First-principles data

Cr1 Si4 W1 (space group No. 65), (001)-plane biaxial strain: +1.6%, cell clamped out of plane | DFT (LDA) | mean distance to the nearest neighbour: 2.539 Å | shortest distance from Si to its first shell of neighbours: 2.506 Å | longest distance from Si to its first shell of neighbours: 2.637 Å
GeSi3O8 (space group C2), on the lattice of SnSi3O8 | DFT-PBEsol | mean distance to the nearest neighbour: 1.644 Å